Computed values

| Formula | Symmetry | Case | Functional | Calculated smallest direct gap [eV] | lab value |
|---|---|---|---|---|---|
| Sc2Sr2BaO6 | I4/mmm, no. 139 | (101) surface plane, t_film = 8.0 Å | HSE | 4.304 | - |
| BaScAuSe3 | P21/m | - | HISS | 1.336 | - |
| α-AgVO3 | C2/c | (001) surface, 5.3 Å film | HISS | 4.057 | - |
| Cs3Cl2Br | P-3m1, no. 164 | (10-10) surface plane, t_film = 12.8 Å | HSE | 4.543 | - |
| CaTiO3 | R-3 | (10-11) surface, 17.4 Å film | HSE | 5.038 | bulk CaTiO3 (orthorhombic perovskite, Pnma): smallest direct gap 3.5 eV (Gamma-Gamma, approximate) |
| Al3GaAs2Sb2 | P3m1, no. 156 | (11-20) surface plane, t_film = 6.3 Å | HSE | 1.211 | - |
| Zn4HgS3Te2 | R3m, no. 160 | (11-20) surface plane, t_film = 6.1 Å | r²SCAN | 2.029 | - |
| CdAs2 | P41212, no. 92 | (100) surface plane, t_film = 8.4 Å | HSE | 0.853 | - |